First-principles data

Compound & System & Theory & Remark & Result \\
\hline
empty W site on the Si-terminated C11b WSi2(101) surface & unreconstructed surface, lowest-energy termination & r2SCAN + transition-state theory with r2SCAN vibrations & this method missed its lab check on pure metals' adatoms; its lowest form is Si vacancy plus Si on W's site; a lower path may exist; a lower form of the defect may exist; may depend on the cell's size; may not be converged with the cell's size; uses lower magnetic states in which it wasn't relaxed; this ideal face wouldn't be stable in equilibrium & log10 D_defect (cm²/s) at 300 °C, ∥ [010] -27.2; log10 of the mass-transfer surface diffusivity δ_s·D_s in cm^3/s along [010] at 100 °C, stoichiometric composition -63.7; log10 of the mass-transfer surface diffusivity δ_s·D_s in cm^3/s along [010] at 300 °C, stoichiometric composition -44.0; log10 of the mass-transfer surface diffusivity δ_s·D_s in cm^3/s along [010] at 400 °C, stoichiometric composition -38.5 \\
Mo monovacancy on the mixed Mo–Si termination of C11b MoSi2(110) & ideal, unreconstructed surface & r2SCAN + transition-state theory with r2SCAN vibrations & this method missed its lab check on pure metals' adatoms; a lower path may exist; uses lower magnetic states in which it wasn't relaxed; this ideal face wouldn't be stable in equilibrium & log10 D_defect (cm²/s) at 300 °C, ∥ [-110] -21.8 \\